Computed values

low-density amorphous structure of InGaZnO₄ at 5.24 grams per cubic centimetre, O atom (bonded to 2 Ga and 1 Zn at 1.82 to 1.94 Å), quenched structure 8, no defects
functional: DFT-r2SCAN
remark: such values missed their lab check; a learned potential made the glass
C_Q(¹⁷O): 6.11 MHz
quadrupolar asymmetry: 0.12

amorphous In-Ga-Zn oxide (In:Ga:Zn = 2:1:1), O atom (bonded to 2 In, 1 Ga and 1 Zn at 1.87 to 2.24 Å), defect-free, quenched sample 7
functional: LAK on r2SCAN geometries
remark: such values missed their lab check; a learned potential made the glass
C_Q(¹⁷O): -2.54 MHz